Crystal & Symmetry & System & Theory & Remark & Result \\
\hline
(100)-oriented tetragonal WPtNi surface & I4mm & 5.4 Å film & PBEsol & - & work function φ 4.9 eV \\
(10-10)-oriented trigonal Rh$_2$Au$_3$Zn$_4$ surface & P-3m1 & 14.8 Å film & r2SCAN & - & calculated VBM–CBM gap 0.0 eV \\
Ta5Ni8 & R-3m & (10-11) surface, 8.1 Å film & HSE06 & - & DOS near E$_F$ (about ±0.2 eV) 0.646 states/eV per atom \\
Sc$_5$Bi$_4$Se & - & (001) thin film, about 15 Å thick (on the ordered crystal's own axes), with As for the outermost Bi & r2SCAN & - & DOS near E$_F$ (about ±0.2 eV) 0.308 states/eV per atom \\
monoclinic La$_3$InO$_3$ & C2/m & neutral vacancy on the indium sublattice, 28-atom cell & PBEsol & doubtful: it relaxed to a cell whose proportions differ from the given one's by over 8% & DOS near E$_F$ (about ±0.4 eV) 0.336 states/eV per atom \\
MgHg2S3 & Imm2 & (010) surface, 12.3 Å film & HISS & - & calculated VBM–CBM gap 2.4 eV \\
tetragonal Zr$_2$AuAg & P4/mmm & neutral vacancy on the zirconium sublattice, 32-atom cell & HSE06 & - & DOS near E$_F$ (about ±0.4 eV) 0.873 states/eV per atom \\
orthorhombic MoSSe & Pmma & 2D sheet, 1 layer & r2SCAN+D3(BJ) & - & formation energy -0.8 eV/atom \\
tetragonal Fe$_4$CoPt$_2$Ni & P4mm & - & r2SCAN & - & magnetization M 2.0 Bohr magnetons per atom \\
tetragonal Mo$_3$Cr$_4$ & I4/mmm & - & PBEsol & - & formation energy 0.1 eV/atom \\
Ag3PS4 & Pmn21 & Te substituting for S (site 2 of 3), 1 in 16 & r2SCAN & - & lattice parameter along the a axis 7.685 angstrom; lattice constant b 6.909 angstrom; cell parameter along the c axis 6.572 angstrom; average distance from the impurity site to its closest neighbour 2.449 angstrom; relative change in mean atomic volume 1.747 % \\
rhombohedral SnPbSi$_4$CGe$_5$ & R3 & - & PBEsol & - & volume 21 Å³ per atom \\